Sn2Ge2SeTe3 (Cmmm) by DFT (r2SCAN) => E_f -0.1 eV/atom
Ni₅Ag₃ intermetallic (#25) by DFT (PBEsol) => E_f 0.2 eV/atom
sodium gold arsenide NaAu₂As (#63) by hybrid DFT (HSE06) => theoretical minimum direct energy gap 0.968 eV
scandium niobium boride Sc₂NbB₆ (#191), +1.8% shear strain between [11-20] and [1-100] by hybrid DFT (HSE06) => density of states within about 0.2 eV of the Fermi energy 0.136 states/eV per atom
Ge₃SiTa₄Zr₄ (#6), on the lattice of Zr4Mo4SiGe3 by DFT (PBEsol) => bulk elastic modulus 212 GPa
iridium aluminum silicide Ir₆Al₅Si (#65) by DFT (PBEsol) (remark: without LO-TO splitting) => maximum zone-center phonon frequency (no LO-TO splitting) 397 cm⁻¹
cubic double perovskite strontium aluminum niobate by hybrid DFT (HSE06) => theoretical minimum direct energy gap 4.610 eV
tin cadmium selenide SnCd₃Se₄ (#139), -3% biaxial strain in the (001) plane by DFT (r2SCAN) => density of states within about 0.2 eV of the Fermi energy 0.145 states/eV per atom, ⟨σ_∥⟩ (tension positive) -4.484 GPa